the second transition state in the aqueous cleavage of the Si-O bond of Si(OH)3-OH by F⁻ (4 further explicit waters, etchant at 1 mol/L, associative path; at this point: Si-O breaks and H transfer) was studied in B3LYP-D4/C-PCM, where its Si-O distance (bond to the leaving group) equals 2.534 Å and its magnitude of the imaginary frequency equals 150 cm-1.
Within r²SCAN with HSE06 band edges, a Ni interstitial defect in Al7BN8 (Cm) (ordered alloy) (remark: a lower state may be missing; a charge may not be stable; the carriers may be the host's own) is found to have a lowest stable charge of -2 e.